HSE06 ΔSCF on r2SCAN geometries run on monoclinic HfO2 (P21/c), S on O's site next to Sr on Hf's site, charge +2, on the O site with 3 Hf at 2.04 to 2.14 Å, atom: Sr with 7 O at 2.22 to 2.82 Å and 1 S at 3.00 Å, part of the defect (remark: such values missed their lab check, which had only other elements) finished: Sr 3d core-level shift with respect to Sr_Hf in the -2 charge state = 2.57 eV
binary-encounter-Bethe (BEB) theory on G0W0 levels//ωB97X-D3(BJ) run on gaseous SiCl2(NH2)2, name: diaminodichlorosilane (remark: not checked against measurements) finished: total EI cross section (12 eV) = 0.305 Å², total EI cross section (15 eV) = 2.07 Å², total EI cross section (20 eV) = 5.50 Å², total EI cross section (30 eV) = 10.4 Å², total EI cross section (50 eV) = 14.3 Å², total EI cross section (70 eV) = 15.0 Å²
a mean-field microkinetic model on RPBE//rev-vdW-DF2 (worse than guessing on published processes) run on thermal ALD of TiSi2 on Si/Ti-terminated C54-TiSi2(131) (axes a < b < c) from TiCpCl3, then SiH3CH3, doses: 10 Pa for 2 s then 100 Pa for 10 s, with 5 s purges (remark: this model missed its lab check; the model has no sink for the precursor's carbon, so any that stays limits growth; saturation is unsure, as dense layers rebuild the surface; no growth of TiSi2, with solid SiC favoured; that may be false, as this functional puts deposition too far uphill) finished: net number of Si atoms deposited per unit area per cycle at 200 °C = 0.00 atoms/nm², net number of Ti atoms deposited per unit area per cycle at 200 °C = 0.00 atoms/nm², net number of Si atoms deposited per unit area per cycle at 300 °C = 0.00 atoms/nm², net number of Ti atoms deposited per unit area per cycle at 300 °C = 0.00 atoms/nm², net number of Si atoms deposited per unit area per cycle at 400 °C = 0.00 atoms/nm², net number of Ti atoms deposited per unit area per cycle at 400 °C = 0.00 atoms/nm²
PBEsol run on O-deficient, La-doped monoclinic HfO₂ (P21/c), 12.5% of cation sites holding La and 3.12% of O sites empty for charge neutrality, epitaxial constraint: polar phase (001), biaxial strain +2%, orientation of lowest energy for this phase, 1 SQS, Hf₂₈La₄O₆₂ (remark: not checked against measurements; the polar phase is strongly distorted) finished: relative energy with respect to the ferroelectric Pca2_1 film = -41.7 meV per formula unit
rev-vdW-DF2 run on Co(EtCp)2 adsorbed on Si-terminated CoSi2(111) precovered with 4.0 CH3 per nm², 1.49 nm² cell (remark: includes a transfer of charge that depends on the cell, and is probably overstated) finished: adsorbate net charge from Bader charge analysis = 0.42 e, ΔΦ_ads = -1.31 eV, highest harmonic vibrational frequency of the adsorbate = 3151 cm⁻¹
rev-vdW-DF2 run on Si(111), with one OH on each top Si atom, ordered monolayer of the aminosilane C8H21NSi (O-H* + R-SiMe2(NMe2) → O-SiMe2R* + HNMe2, R = butyl), 3.13 molecules per square nanometre, with 2 in the computational cell (remark: this kind of calculation missed its lab check; such changes were mostly too negative) finished: work function change upon coating (vacuum level shift, no band bending) = -0.39 eV
r2SCAN run on hexagonal Ta₂AlC (tantalum aluminum carbide) (P6₃/mmc, No. 194), Ni diffusion via vacancies, Al-site substitutional–vacancy pair, vacancy also on the Al site (remark: not checked against measurements) finished: binding energy of the solute–vacancy pair (positive values mean binding) = -0.18 eV
LAK on r2SCAN geometries run on a-In–Ga–Zn–O with cation ratio In:Ga:Zn = 2:3:1, O atom (bonded to 1 In and 2 Ga at 1.87 to 2.14 Å), pristine structure from quench run 5 (remark: such values missed their lab check; a learned potential made the glass) finished: ¹⁷O QCC (C_Q) = 4.56 MHz